First-principles data

Compound	Symmetry	System	Functional	Remark	Result
CrFe2ZnN	P4/mmm	-	GAM	doubtful	bulk modulus B_0 106 GPa
Cd2Hg2ZnSe5	I-4m2	-	B1WC	-	computed E_g^dir 0.656 eV
GdKSe2	R-3m	keeping the GdTlSe2 lattice	WC	-	net spin moment 1.75 Bohr magnetons per atom
urea phase I (CH4N2O)	-	-	GLLB-SC	-	harmonic average of the effective mass of holes over crystal directions 4.537 m_e
YScSe	P4/nmm	-	PET-MAD-S 1.6 (machine-learned potential)	-	lowest q = 0 optical phonon frequency ν_opt (minus sign if imaginary) 102.7 cm^-1
Ti3RuCoCu	I4/mmm	-	PBEsol	-	computed bandgap 0.00 eV
Pd4Ag2ZnCd	P4/mmm	-	r2SCAN	-	electronic density of states near the Fermi level (within about 0.2 eV) 0.239 states/eV per atom; G_Hill 34.13 GPa; VRH-averaged elastic modulus E 94.56 GPa; C11 191.4 GPa; C12 85.79 GPa; C13 134.2 GPa
SOBr2	P21/c	at 1 gigapascals	DD-PBE0	-	computed E_g^dir 3.958 eV
W2MoGe2Si4	Fmm2	-	rev-vdW-DF2	-	electronic density of states near the Fermi level (within about 0.2 eV) 0.138 states/eV per atom
PbHgS2	P3m1	at 2 gigapascals	SevenNet-l3i5 (machine-learned potential)	-	mean atomic volume 29.8 Å3/atom
Hf4C2AsSe	P-6m2	(0001) in-plane biaxial strain of -1.5%	WC	-	electronic density of states near the Fermi level (within about 0.2 eV) 0.299 states/eV per atom
AgCu3Zn4	P4/mmm	+0.75% strain applied along the [001] axis	PET-OMat-S (machine-learned potential)	-	mean atomic volume 13.8 Å3/atom
Ge2ZrSnO6	Pm	-	PBEsol	-	crystallographic density D_x 5.467 g/cm^3; mean NN distance 1.954 Å; a-axis lattice constant 4.158 Å; cell parameter along the b axis 3.985 Å; c 8.277 Å; lattice parameter β (conventional cell) 92.04 °
Cd2Hg4S5Se	P3m1	-	PET-OMat-S (machine-learned potential)	-	C44 14.03 GPa; Poisson's ratio (Voigt–Reuss–Hill average) 0.349; polycrystalline longitudinal elastic wave velocity v_l 3.306 km/s; speed of sound (shear waves, polycrystal) 1.591 km/s; θ_D from elastic constants 176.8 K
KInSe2	R-3m	-	r2SCAN	-	harmonic average of the effective mass of holes over crystal directions 0.581 m_e; G_Hill 21.73 GPa; VRH-averaged elastic modulus E 55.40 GPa; C11 73.77 GPa; C12 32.81 GPa
Cd4SSe2Te	P4/mmm	at 3 gigapascals	MACE-MPA-0 (machine-learned potential)	-	mean atomic volume 23.3 Å3/atom
In2GaAl2BAs6	P1	P1 configuration, 55% heteroatomic pairs	PBEsol+D3(BJ)	doubtful: it includes the strain energy of another functional's geometry	energy relative to the Cm ordering with 30% unlike pairs -0.290 meV/atom
Cu6PbWSe8	F-43m	-	HSE06	-	computed bandgap 0.42 eV
ordered Si0.5Sn0.5	P63mc	-	LDA	-	mean atomic volume 26.3 Å3/atom
ordered Mg0.5Zn0.5Se	Pmn21	-	r2SCAN	-	mean atomic volume 24.4 Å3/atom
Sr2ScAgO6	Fm-3m	-	vdW-DF	doubtful: it includes the strain energy of another functional's geometry	heat of formation -2.17 eV/atom
ramsdellite-type titanium dioxide	-	uniaxially strained by +3% along [010], zero transverse strain	HSE06	-	mean NN distance 1.889 Å; shortest Ti–neighbor distance in the first coordination shell 1.874 Å; maximum distance from Ti to its first-shell neighbors 2.039 Å
C16H12N8Se2	P-1	-	HSE06+D3(BJ)	doubtful: the cell isn't fully relaxed	computed bandgap 2.82 eV
Ba2WCuO6	I4/mmm	+2% biaxial strain parallel to (001), zero out-of-plane strain	PBEsol	-	net spin moment 0.09 Bohr magnetons per atom